First-principles data

Formula & Space group & Case & Functional & Remark & Result \\
\hline
GeLa$_{3}$N & P4/mbm & (100) surface plane, 10.5 Å thick & rev-vdW-DF2 & - & N(E) within ~0.2 eV of E$_{F}$ 0.870 states/eV per atom \\
ordered Mg$_{0.5}$Cd$_{0.25}$Zn$_{0.25}$Te & Pmm2 & Zn$_{\mathrm{Te}}^{0}$ defect (next to 2 Cd and 2 Mg), 32-atom supercell, elemental reference states & SG4 & - & formation energy 3.3 eV \\
pyrite-type PdSe$_{2}$ & - & Co$_{\mathrm{Pd}}$ defect, with 12.5% cobalt & LDA & - & N(E) within ~0.4 eV of E$_{F}$ 0.590 states/eV per atom \\
GaRhV$_{6}$ & Pm-3 & - & HSEsol & - & N(E) within ~0.4 eV of E$_{F}$ 0.669 states/eV per atom \\
ordered Ca$_{2}$AgIn$_{0.5}$Ga$_{0.5}$ & R-3m & (11-20) surface plane, 5.2 Å thick & PET-MAD-S 1.6 (machine-learned potential) & - & surface energy 0.7 J m⁻² \\
LaAu3Ge & Cm & (010) surface, 6.5 Å film & r2SCAN & - & N(E) within ~0.2 eV of E$_{F}$ 0.481 states/eV per atom \\
Ru2Ni & Cmcm & - & r2SCAN & - & N(E) within ~0.4 eV of E$_{F}$ 1.057 states/eV per atom \\
ScZn$_{3}$Zr$_{2}$ & P4/mmm & - & PBEsol & - & N(E) within ~0.4 eV of E$_{F}$ 0.769 states/eV per atom \\
CaF$_{4}$Mg & P4/mmm & - & PBEsol & - & electron band mass 0.53 m0 \\
B2 CoGa & Pm-3m & Ca$_{\mathrm{Ga}}$ defect, with 12.5% calcium & optB88-vdW & - & N(E) within ~0.4 eV of E$_{F}$ 0.542 states/eV per atom \\
SrZn2Sn2 & P21/m & (100) surface, 9.4 Å film & rev-vdW-DF2 & - & workfunction 3.9 eV \\
Nb$_{2}$Si$_{2}$Ti & P4/mbm & Al$_{\mathrm{Si}}$ defect, 1 in every 12 substituted & r2SCAN-L & doubtful: it includes the strain energy of another functional's geometry & substitutional energy 0.7 eV \\
As$_{7}$BGa$_{5}$In & R3m & - & HSE06 & - & calculated occupied-unoccupied gap 0.170 eV \\
O$_{3}$Ru & P6$_{3}$22 & S$_{\mathrm{O}}$ defect, 1 in every 18 substituted & HSE03 & - & N(E) within ~0.4 eV of E$_{F}$ 0.376 states/eV per atom \\
Pt9Zn2Sn & P4/mmm & neutral C interstitial, 24-atom cell, from the pure elements & SCAN+rVV10 & doubtful: it includes the strain energy of another functional's geometry & formation energy 2.4 eV \\
As$_{2}$SSc$_{6}$ & C2/m & (110) surface plane, 3.5 Å thick & LDA & - & calculated band gap 0.0 eV \\
In7AlP7As & Pm & neutral In vacancy (site 4 of 7), 32-atom cell & DSH & doubtful: the step to a band edge, which was taken from another method's bands, may not hold here & calculated occupied-unoccupied gap 0.000 eV \\
RuTi$_{2}$ & I4/mmm & (100) surface plane, 6.1 Å thick & PBEsol & - & N(E) within ~0.2 eV of E$_{F}$ 1.330 states/eV per atom \\
Zr3TiB2 & Cm & - & r2SCAN & - & calculated band gap 0.0 eV \\
AlMgNbRu & F-43m & - & HISS & - & calculated E$_{g}$ (direct) 1.744 eV \\
Ba$_{2}$I$_{2}$MgS$_{2}$ & I4/mmm & (100) surface plane, 5.0 Å thick & r2SCAN+rVV10+SOC & - & calculated band gap 3.5 eV \\
BaC$_{2}$F$_{2}$O$_{6}$Pb$_{2}$ & R-3m & - & HSE06+D3(BJ) & - & calculated largest energy gap near the Fermi level 5.436 eV; calculated occupied-unoccupied gap 5.436 eV \\
INaO$_{3}$ & Pnma & (100) surface plane, 12.8 Å thick & HSEsol & - & calculated E$_{g}$ (direct) 4.964 eV \\
(0001) Ce1 Cl6 Cs2 surface & P$\bar{3}$m1, trigonal & 6.0-Å-thick slab & LDA & - & calculated E$_{g}$ (direct) 2.071 eV \\